DFT results

## Zn2SSe (P3m1), +2% biaxial strain in the (0001) plane
r2SCAN results
average volume per atom: 21.8 Å3/atom

## ordered PdSe₀.₇₅S₁.₂₅ (R3), (101̄0) biaxial strain, ε = +3%
PBEsol results
calculated energy gap: 0.00 eV